Calculated properties

According to DFT (PBEsol), In2Al3NP4 (space group R3m) has a mean atomic volume of 20.2 Å³/atom.
At the MACE-MPA-0 (machine-learned potential) level, Lu2Pd3ZnSi4 (space group P-4m2) shows a polycrystalline shear modulus in the Voigt-Reuss-Hill approximation of 30.21 GPa, a polycrystalline Young's modulus (Hill) of 83.97 GPa, an elastic stiffness coefficient c11 of 171.2 GPa, an elastic stiffness coefficient c12 of 105.3 GPa, an elastic stiffness coefficient c13 of 108.1 GPa and an elastic stiffness coefficient c33 of 156.8 GPa.
At the SevenNet-0 (machine-learned potential) level, WSn2 (space group Fddd) shows a polycrystalline shear modulus in the Voigt-Reuss-Hill approximation of 29.85 GPa, a polycrystalline Young's modulus (Hill) of 82.89 GPa, a Poisson's ratio (Hill) of 0.388, a longitudinal wave velocity of the polycrystalline aggregate of 3.874 km s⁻¹, a polycrystalline transverse sound velocity of 1.656 km s⁻¹ and a θD from elastic constants of 200.6 K.
According to DFT-LDA, PbMgSn2SeS3 (space group Cm) (remark: doubtful) has an average electron effective mass of 0.29 m0.
At the GLLB-SC level, rocksalt burnt lime (space group Fm-3m) ((110)-plane biaxial strain: -3.6%) shows a directional harmonic mean hole mass ⟨1/mh*⟩⁻¹ of 1.059 m0.
At the HSE12 level, MnN2Se2 (space group C2/m) (up-up-down magnetic order) shows a calculated energy gap of 0.00 eV.
At the PBEsol+D4 level, KRb3Li4Te4 (space group Amm2) shows an energy relative to the ordered I4mm structure of 0.004 meV/atom.
According to HSE06 hybrid DFT, zinc tungsten oxide (space group C2) has an energy relative to the ordered P2/c structure of 154.3 meV/atom.